DFT results

The reaction Hf(NEtMe)4 → HfC12H32N4* (in which the surface's N-Si bond parts; Hf(NEtMe)4 = tetrakis(ethylmethylamido)hafnium) on a-Si3N4 surface bearing 4.3 NH2 groups and 4.3 NH groups per nm² (simulation cell cross-section 2.33 nm²) was studied in ωB97M-V//r²SCAN+rVV10 (remark: not checked against measurements; its edge-sharing tetrahedra may be unusually reactive; one patch of a glass that a learned potential made; other bonds change too; the slab has a lower form), where its reaction energy before product desorption, relative to the separated reactants, with the surface annealed equals -2.22 eV. Within PBEsol, the band of the bend of OH bonded to three Al (the higher in wavenumber of 2 such; 7 modes per cell) on chlorinated α-Al2O3(0001), with 5.1 terminal Cl and 5.1 bridging OH per nm² (1.4 nm² cell) (remark: not checked against measurements; rough, from few k-points) is found to have an IR intensity per cell summed over both in-plane directions of 2200 km/mol.